First-principles data

At the HSE level, Rh_{i} in alpha-GaN (charge +2, spin 1/2, about Cs symmetry, nucleus: N with 4 Ga at 1.94 to 2.06 Å and 1 Rh at 2.28 Å, 2.28 Å from the atom with the most spin) shows an isotropic ¹⁴N hfcc of 39.3 MHz, a ¹⁴N dipolar HFCC A_dip (A∥ = A_iso + 2A_dip) of 5.08 MHz, a ¹⁴N quadrupole coupling constant e²qQ/h of 0.75 MHz, an EFG asymmetry (V_xx − V_yy)/V_zz of 0.60, a spin density integrated over the atom's Voronoi cell of 0.105 electrons and a s-projected spin magnetization within the atom's PAW sphere of 0.014 electrons.
At the HSE level, Be_{B}-Si_{B} in h-BN (at the measured lattice, charge -1, spin 1/2, about C1 symmetry, nucleus: N with 2 B at 1.41 to 1.44 Å and 1 Si at 1.70 Å, 1.7 Å from the atom with the most spin) (remark: this charge is never the stable one) shows an isotropic ¹⁴N hfcc of 19.3 MHz, a ¹⁴N dipolar HFCC A_dip (A∥ = A_iso + 2A_dip) of 2.93 MHz, a ¹⁴N quadrupole coupling constant e²qQ/h of -0.95 MHz, an EFG asymmetry (V_xx − V_yy)/V_zz of 0.23, a spin density integrated over the atom's Voronoi cell of 0.056 electrons and a s-projected spin magnetization within the atom's PAW sphere of 0.007 electrons.
At the r2SCAN on HSE06 geometries level, Zn_{Al}-Zr_{Al} in wurtzite AlN (P63mc, No. 186) (charge +1, spin 1/2, about Cs symmetry, nucleus: N with 3 Al at 1.90 Å and 1 Zn at 2.18 Å, with the most spin) (remark: in a test radical the isotropic part was over 25% off the all-electron value) shows an isotropic ¹⁴N hfcc of 31.3 MHz and a ¹⁴N dipolar HFCC A_dip (A∥ = A_iso + 2A_dip) of 25.8 MHz.
According to r2SCAN on HSE06 geometries, Pd_{Si} in beta-N4Si3 (charge -2, spin 1, about Cs symmetry, nucleus: N with 2 Si at 1.62 to 1.64 Å and 1 Pd at 2.03 Å, 2.03 Å from the atom with the most spin, mean of 2 alike) (remark: in a test radical the isotropic part was over 25% off the all-electron value) has an isotropic ¹⁴N hfcc of 5.59 MHz and a ¹⁴N dipolar HFCC A_dip (A∥ = A_iso + 2A_dip) of 1.73 MHz.